{"compound": "ordered SrMnSn0.25Ge0.75", "space_group": "I4mm", "method": "r2SCAN meta-GGA", "remark": "not the ground state; doubtful", "formation energy per atom [eV/atom]": -0.48}